Computed values

Task: estimate the DFT (PBEsol) result for SrCO3 in R-3c (at the lattice parameters of CaCO3).
Answer: average nearest-neighbor distance ⟨dNN⟩ 1.496 Å and average Sr-site bond length (6 nearest neighbors) 2.357 Å

Q: What does DFT (PBEsol) give for Pb2Ge2Se2TeS in P4/mmm (at the lattice parameters of Pb2Sn2Se2TeS)?
A: The average nearest-neighbor distance ⟨dNN⟩ is 2.946 Å and the average Ge-site bond length (6 nearest neighbors) is 3.035 Å.

Q: What does DFT (PBEsol) give for tetragonal Mo5Si3 in I4/mcm (+4.5% biaxial strain in the (110) plane, other dimensions held)?
A: The average nearest-neighbor distance ⟨dNN⟩ is 2.572 Å, the distance from molybdenum to the closest atom in its first coordination shell is 2.543 Å and the d_max from Mo to its first coordination shell is 3.360 Å.

Task: estimate the DFT (PBEsol) result for Fe2Ni in C2/m (+1% biaxial strain in the (001) plane, other dimensions held).
Answer: average nearest-neighbor distance ⟨dNN⟩ 2.472 Å, distance from iron to the closest atom in its first coordination shell 2.472 Å and d_max from Fe to its first coordination shell 2.578 Å

Q: What does DFT (PBE) give for FeNi in P4/mmm ([001]–[110] shear strain: +6.75%)?
A: The average nearest-neighbor distance ⟨dNN⟩ is 2.452 Å, the distance from nickel to the closest atom in its first coordination shell is 2.443 Å and the d_max from Ni to its first coordination shell is 2.594 Å.

Q: What does DFT (PBEsol) give for InPN2 in P3m1 (at the lattice parameters of InBN2)?
A: The average nearest-neighbor distance ⟨dNN⟩ is 1.771 Å and the d_avg (P site to first-shell neighbours) is 1.613 Å.

Q: What does DFT (PBEsol) give for a sheet of MoWNb2S6Se2 (in-plane εxx = εyy = +0.75%)?
A: The average nearest-neighbor distance ⟨dNN⟩ is 2.434 Å, the separation of the outermost nuclei along the surface normal is 3.251 Å, the distance from sulfur to the closest atom in its first coordination shell is 2.402 Å and the d_max from S to its first coordination shell is 2.461 Å.

Task: estimate the DFT (PBEsol) result for TaScBa2O6 in P4/mmm (+1.5% axial strain along [100] at fixed cross-section).
Answer: average nearest-neighbor distance ⟨dNN⟩ 2.168 Å, distance from scandium to the closest atom in its first coordination shell 2.042 Å and d_max from Sc to its first coordination shell 2.191 Å

Task: estimate the DFT (r2SCAN) result for Li2CuSb in Fm-3m (at the lattice parameters of NaLi2Sb).
Answer: average nearest-neighbor distance ⟨dNN⟩ 2.952 Å and average Cu-site bond length (8 nearest neighbors) 2.952 Å

Task: estimate the DFT (PBE) result for NbTa2Si6 in C222 ([100]–[001] shear strain: +2.25%).
Answer: average nearest-neighbor distance ⟨dNN⟩ 2.581 Å, distance from niobium to the closest atom in its first coordination shell 2.602 Å and d_max from Nb to its first coordination shell 2.844 Å

Q: What does DFT (PBEsol) give for Y5InN6 in C2/m (on the lattice of Sc5InN6)?
A: The average nearest-neighbor distance ⟨dNN⟩ is 2.237 Å and the average Y-site bond length (6 nearest neighbors) is 2.248 Å.

Task: estimate the DFT (PBEsol) result for a sheet of TiTaS2Te2 (+1% biaxial strain in its plane).
Answer: average nearest-neighbor distance ⟨dNN⟩ 2.543 Å, separation of the outermost nuclei along the surface normal 3.759 Å, distance from tantalum to the closest atom in its first coordination shell 2.456 Å and d_max from Ta to its first coordination shell 2.456 Å

Q: What does DFT (PBE) give for InSc3N4 in C2/m ((001) in-plane biaxial strain of +2.25%, no out-of-plane cell relaxation)?
A: The average nearest-neighbor distance ⟨dNN⟩ is 2.262 Å, the distance from nitrogen to the closest atom in its first coordination shell is 2.230 Å and the d_max from N to its first coordination shell is 2.391 Å.

Q: What does DFT (PBE) give for rutile SnO2 ((001) in-plane biaxial strain of +2%, no out-of-plane cell relaxation)?
A: The average nearest-neighbor distance ⟨dNN⟩ is 2.104 Å, the distance from oxygen to the closest atom in its first coordination shell is 2.104 Å and the d_max from O to its first coordination shell is 2.144 Å.

Q: What does DFT (PBEsol) give for LaTe in Fm-3m (on the lattice of CeTe)?
A: The average nearest-neighbor distance ⟨dNN⟩ is 3.116 Å and the average La-site bond length (6 nearest neighbors) is 3.116 Å.

Q: What does DFT (PBE) give for a sheet of Zn3GeSSe2Te?
A: The average nearest-neighbor distance ⟨dNN⟩ is 2.406 Å, the separation of the outermost nuclei along the surface normal is 3.595 Å, the lattice parameter a is 3.943 Å, the cell length b is 10.47 Å and the average Zn-site bond length (5 nearest neighbors) is 2.802 Å.